formula & space group & functional & formation energy per atom [eV/atom] \\
\hline
La$_2$MgCu$_3$ intermetallic & P$\bar{3}$m1, trigonal & DFT (r2SCAN) & -0.10 \\
YRh$_2$PdGa$_4$ intermetallic & R$\bar{3}$m, rhombohedral & DFT (r2SCAN) & -0.70 \\
TiRhP & P-62m & DFT (r2SCAN) & -1.20 \\
Ce$_5$Ir$_4$ intermetallic & Pnma, orthorhombic & DFT (r2SCAN) & -0.78 \\
Li$_4$UTi$_3$S$_8$ (lithium uranium titanium sulfide) & R$\bar{3}$m, rhombohedral & DFT (r2SCAN) & -1.65 \\
YbPtIn intermetallic & P$\bar{6}$2m, hexagonal & DFT (r2SCAN) & -1.03 \\
Ba$_2$NiAs$_3$ (barium nickel arsenide) & Fmmm, orthorhombic & r2SCAN+rVV10 & -0.91 \\
PdSbTe$_4$ & P2/m, monoclinic & r2SCAN+rVV10 & -0.18 \\
CaLaIn4 & F-43m & DFT (r2SCAN) & -0.53 \\
CuO$_6$RhTe & C2/c, monoclinic & r2SCAN+U & -0.96 \\
K2TlPbBr6 & P21/c & r2SCAN+rVV10 & -1.29 \\
Ba2Pt6GaAs & R-3m & DFT (r2SCAN) & -0.78 \\
Y2Sc6O & I4/mmm & DFT (r2SCAN) & -0.60 \\
LaMg$_7$Ni$_5$ intermetallic & Imm2, orthorhombic & DFT (r2SCAN) & -0.08 \\
Y$_{12}$Ni$_6$Pb intermetallic & Im$\bar{3}$, cubic & DFT (r2SCAN) & -0.37 \\
Li2LaCeS4 & P2/m & DFT (r2SCAN) & -2.07 \\